First-principles data

Compound  System  Theory  Remark  Reaction energy (from the separated reactants to the adsorbed products) [eV]
bare Cu(111)  reaction [CHO2]* + HfCp(NMe2)3 → NMe2* + [CHO2]Hf(C5H5)(NMe2)2* (HfCp(NMe2)3 = (cyclopentadienyl)tris(dimethylamido)hafnium) at a full inhibitor layer of HCOOH (bound by HCOOH → CHO2* + ½ H2; 6.7 per nm²), less one molecule per cell,, 1.48 nm² cell  r2SCAN+rVV10  not checked against measurements  -1.35